Simulation summary

We ran r2SCAN+rVV10 on orthorhombic Ba₂SrSbN (space group Cmcm) and found that its power loss per hot electron to polar optical phonons is 2.698 eV/ps, its Fröhlich phonon emission time of a hot electron is 9.4 fs, its hot-electron effective mass is 0.535 m₀, its energy relaxation rate of a hot hole from polar optical phonon (POP) scattering is 2.213 eV/ps, its hot-hole Fröhlich scattering time for phonon emission is 11.4 fs and its hot-carrier effective mass (holes) is 0.382 m₀.
We ran r2SCAN+rVV10 on hexagonal KZnAs (space group P6₃/mmc) and found that its power loss per hot electron to polar optical phonons is 0.378 eV/ps, its Fröhlich phonon emission time of a hot electron is 41.5 fs, its hot-electron effective mass is 0.118 m₀ and its Pekar factor 1/ε∞ − 1/ε_0 for hot-carrier cooling is 0.0382.
When pyrite-type ZnSe₂ is calculated with r2SCAN+rVV10, the power loss per hot electron to polar optical phonons is 0.729 eV/ps, the Fröhlich phonon emission time of a hot electron is 17.2 fs, the hot-electron effective mass is 0.563 m₀, the energy relaxation rate of a hot hole from polar optical phonon (POP) scattering is 0.734 eV/ps, the hot-hole Fröhlich scattering time for phonon emission is 17.1 fs and the hot-carrier effective mass (holes) is 0.475 m₀.
When rhombohedral LiInSe₂ (space group R-3m) is calculated with r²SCAN, the power loss per hot electron to polar optical phonons is 2.609 eV/ps, the Fröhlich phonon emission time of a hot electron is 8.7 fs, the hot-electron effective mass is 0.411 m₀, the energy relaxation rate of a hot hole from polar optical phonon (POP) scattering is 4.473 eV/ps, the hot-hole Fröhlich scattering time for phonon emission is 5.1 fs and the hot-carrier effective mass (holes) is 0.866 m₀.